Computed values

With DFT (r2SCAN), we obtain for As on Hf's site in monoclinic HfO2 (space group P21/c) (charge +1) an As off-site displacement Δr of 0.26 angstrom.